Calculated properties

* ZrVSi on an α-Ga2O3 (0001) substrate: r2SCAN with HSE06 band edges (remark: this method failed its lab check) n-SBH -0.08 eV, p-SBH 4.70 eV